[rev-vdW-DF2] reaction Hf(Cp)* → Hf* + (Cp)* on Hf/N-terminated HfN(100) (remark: this method missed its lab check; the program warned about an electronic state; the saddle has no imaginary mode on a rigid slab; close to its periodic image, so may depend on the cell's size; a much lower path may exist): activation energy from the adsorbed reactant = 1.62 eV
[optB88-vdW//rev-vdW-DF2] reaction Ru(tmm)(CO)3* → Ru(CO)3* + tmm* on Ru(0001) precovered with 7.5 H per nm², 1.59 nm² cell, tmm: trimethylenemethane (remark: the same calculation in rev-vdW-DF2 missed its lab check on clean surfaces' barriers; an adsorbed state may be short-lived; DFT didn't follow the whole path): activation energy from the adsorbed reactant = 0.45 eV
[rev-vdW-DF2] bond scission of adsorbed MoO2 that gives MoO* and O* on molybdenum (111) (remark: this method missed its lab check): activation energy from the adsorbed reactant = 1.13 eV
[r2SCAN+rVV10//rev-vdW-DF2] C2H5(a) → CH3(a) + CH2(a), IrAl(110), Al/Ir termination (remark: the same calculation in rev-vdW-DF2 missed its lab check): activation energy from the adsorbed reactant = 1.51 eV
[optB88-vdW//rev-vdW-DF2] reaction N2* → 2 N* on Si-terminated HfSi(210) (axes b < c < a) (remark: the same calculation in rev-vdW-DF2 missed its lab check): activation energy from the adsorbed reactant = 0.76 eV, apparent activation barrier, referenced to the gas-phase reactant = 0.01 eV
[optB88-vdW//rev-vdW-DF2] the reaction CNH* → NH* + C* on Mo/N-terminated β-Mo2N(001) (remark: the same calculation in rev-vdW-DF2 missed its lab check; the program warned about an electronic state; the saddle has no imaginary mode on a rigid slab): activation energy from the adsorbed reactant = 1.35 eV
[r2SCAN+rVV10//rev-vdW-DF2] elementary step (CH3)3CNH2* + * → (CH3)3CNH* + H* on tetragonal WSi2(112) with Si termination (remark: the same calculation in rev-vdW-DF2 missed its lab check): activation energy from the adsorbed reactant = 1.09 eV, apparent activation barrier, referenced to the gas-phase reactant = -0.48 eV
[r2SCAN+rVV10//rev-vdW-DF2] bond scission of adsorbed AlH2 that gives AlH* and H* on platinum (111) (remark: the same calculation in rev-vdW-DF2 missed its lab check; a bond is so stretched that an adsorbate may be little more than its pieces): activation energy from the adsorbed reactant = 0.06 eV
[r2SCAN+rVV10//rev-vdW-DF2] AlH2(N(CH3)3)(ads) → AlH(N(CH3)3)(ads) + H(ads) on Co(0001) (remark: the same calculation in rev-vdW-DF2 missed its lab check): activation energy from the adsorbed reactant = 0.08 eV
[rev-vdW-DF2] reaction AlH3(N(CH3)3)* → AlH2(N(CH3)3)* + H* on Al-terminated θ-CuAl2(001) precovered with 2.2 acac per nm², 1.83 nm² cell, acac: acetylacetonate (remark: this method missed its lab check on clean surfaces' barriers; the surface itself rearranges; the layer rearranges into a higher form than its reference, and a lower one may exist; the layer has a lower arrangement that the search missed; the barrier may be too high, as the path starts above the reactants' lowest state): activation energy from the adsorbed reactant = 1.25 eV
[rev-vdW-DF2] elementary step *SiHN(C(CH3)(NCH(CH3)2))(CH(CH3)2) → *SiN(C(CH3)(NCH(CH3)2))(CH(CH3)2) + *H on the Co/Si termination of CoSi2(110) (remark: this method missed its lab check; the saddle has no imaginary mode on a rigid slab; the surface itself rearranges): activation energy from the adsorbed reactant = 0.63 eV
[optB88-vdW//rev-vdW-DF2] the reaction Al(N(CH3)2)F2* → AlF2* + N(CH3)2* on Al/Co-terminated CoAl(110) (remark: the same calculation in rev-vdW-DF2 missed its lab check): activation energy from the adsorbed reactant = 0.73 eV, apparent activation barrier, referenced to the gas-phase reactant = -1.58 eV